According to r2SCAN, the (010) facet of PdZnIn (Cmcm, #63) has a workfunction of 4.37 eV.